Within r²SCAN, AuNi5Sn6 in R-3, rhombohedral is found to have a density of states N(E) averaged over approximately E_F ± 0.4 eV of 0.455 states/eV per atom.
Au2BCIn2Ni4 in I4/mmm, tetragonal was studied in SevenNet-l3i5 (machine-learned potential), where its minimum optical phonon frequency ω_min at the Γ point (imaginary modes negative) equals -223.4 cm⁻¹.
BaGePtSr in R3m, rhombohedral was studied in WC, where its volume per atom equals 35 Å³/atom.
Ca4SnAs in P4/mmm was studied in PET-OMat-S (machine-learned potential), where its bulk modulus B equals 33 GPa.
Within CHGNet 0.3.0+D3(BJ) (machine-learned potential), As5In6N in P31m, trigonal ((10-10)-plane biaxial strain: +1%) is found to have a minimum optical phonon frequency ω_min at the Γ point (imaginary modes negative) of 17.48 cm⁻¹.
Within r²SCAN, Hg6S2SeTe3 in P1, triclinic is found to have a highest Γ-point phonon frequency of the simulation cell of 250.8 cm⁻¹ and a ΔH_mix relative to Hg3SSe2 (Cmc21) and Hg3STe2 (Cmc21) of 3.147 meV per atom.
Within GGA-PBEsol, CaNaP in F-43m, cubic is found to have a bulk modulus B of 40 GPa.
Within HSE, RbClF2 in R-3m is found to have a theoretical band gap of 5.3 eV.